First-principles data

## SnGe3Se4 (C2/m)
PET-OMAD-S (machine-learned potential) results
lowest optical phonon at the zone centre (negative if imaginary): -66.33 cm⁻¹

## hcp ruthenium (#194), -1% isotropic strain within the (0001) plane
PBEsol results
lowest optical phonon at the zone centre (negative if imaginary): 204.3 cm⁻¹

## Sr2HfRuO6 (C2/m)
MACE-MPA-0 (machine-learned potential) results
lowest optical phonon at the zone centre (negative if imaginary): 55.57 cm⁻¹

## SnCSe4 (C2/m)
MACE-MPA-0 (machine-learned potential) results
lowest optical phonon at the zone centre (negative if imaginary): -305.2 cm⁻¹

## wurtzite gallium antimonide (#186), -1% isotropic strain within the (0001) plane
PET-OMAD-S+D3(BJ) (machine-learned potential) results
lowest optical phonon at the zone centre (negative if imaginary): 35.81 cm⁻¹

## MoWSSe<sub>3</sub> (#8), shear strain of +1.8% between the [010] and [100] directions
PBE+D3(BJ) results
lowest optical phonon at the zone centre (negative if imaginary): 107.4 cm⁻¹
mean electronic relative permittivity: 13.58
long-wavelength refractive index (mean over directions): 3.686

## ordered Hf<sub>0.5</sub>Zr<sub>0.5</sub>O<sub>2</sub> (#115), uniaxial strain ∥ [110]: +3%, transverse dimensions constant
PBEsol results
lowest optical phonon at the zone centre (negative if imaginary): 27.85 cm⁻¹
mean electronic relative permittivity: 5.377

## AlB2-type titanium diboride (#191)
PET-OMAD-S (machine-learned potential) results
lowest optical phonon at the zone centre (negative if imaginary): 503.1 cm⁻¹